Computed values

| formula | symmetry | method | magnetic moment [μB per atom] |
|---|---|---|---|
| ordered FeSe0.5S0.5 | P4mm, no. 99 | r2SCAN+rVV10 | 0.0 |
| Ca2CuO8P2 | C2/m, no. 12 | r²SCAN | 0.0 |
| F8RhSr2 | C2/m, no. 12 | r²SCAN | 0.0 |
| AlF5Fe | Immm, no. 71 | r2SCAN+U | 0.0 |
| NbO4Si | I4_1/amd, no. 141 | r²SCAN | 0.0 |
| Ba3O6V | Cmc2_1, no. 36 | r²SCAN | 0.1 |
| C2GdKO6 | C2/c, no. 15 | r²SCAN | 0.0 |
| CdMn2O4 | I41/amd | r2SCAN+U | 0.0 |
| Ge2IrYb2 | C2/m, no. 12 | r²SCAN | 0.1 |
| Co(VO)2(PO4)2 | P21/c | r2SCAN+U | 0.0 |
| CrF6Ni | R-3, no. 148 | r2SCAN+U | 0.0 |
| CrO5Sb | C2/c, no. 15 | r2SCAN+U | 0.0 |
| CaCu3O12Rh4 | Im-3, no. 204 | r²SCAN | 0.1 |
| Ag2NiF6 | P42/mnm | r2SCAN+U | 0.0 |
| CaFeTi2O6 | P42/nmc | r2SCAN+U | 0.4 |
| Cu2Cr3TaS8 | R-3m | r²SCAN | 0.0 |